{"formula": "pseudomorphic Pt overlayer on clean MgO(100)", "xc": "rev-vdW-DF2", "remark": "the same calculation in r2SCAN+rVV10 missed its lab check on wetting", "energy per atom to add ML 1, referenced to strain-free bulk metal (negative if wetting) [eV]": 2.08, "energy change per atom on transferring metal from its unstrained bulk to monolayer 2 [eV]": -0.03, "energy change per atom on transferring metal from its unstrained bulk to monolayer 3 [eV]": 0.04, "change in surface free energy from the first ML at 0 K, with the metal chemical potential set to the bulk metal [J/m2]": 3.78}
{"formula": "Ga2O3 (amorphous)", "case": "reaction Ga-O + H2O → Ga-OH + H-O of one molecule with one Ga-O bond, for one representative 1.84 Å Ga–O bond, attacked Ga coordinated by 5 O, leaving O by 3 Ga, at 99° and 129° to the breaking bond", "xc": "r2SCAN+rVV10", "remark": "a learned potential made the glass; other bonds change too", "ZPVE contribution to the reactant-complex energy (w.r.t. the infinitely separated molecule and glass) [eV]": 0.12}
{"formula": "an isolated pair of neutral N and Pt atoms", "case": "lowest electronic state found, the interaction energy over the bare nuclei's repulsion", "xc": "scalar-relativistic r2SCAN", "remark": "not checked against measurements; lacks spin-orbit coupling, which matters here", "screening function φ(1.4 Å)": -0.000172, "screening function φ(1.5 Å)": -0.000591}
{"formula": "4H-silicon carbide", "sg": "P6_3mc", "case": "C_{i}–O_{i}, 4H polytype, charge -1, spin 1/2, about Cs symmetry, nucleus: Si with 4 C at 1.83 to 1.89 Å, 2.61 Å from the atom with the most spin, mean of 2 alike", "xc": "PBEsol on HSE06 geometries", "remark": "the isotropic part lacks core polarization", "isotropic part of the ²⁹Si hyperfine tensor [MHz]": -103, "silicon-29 dipolar hyperfine coupling constant (A∥ − A_iso)/2 [MHz]": -7.49}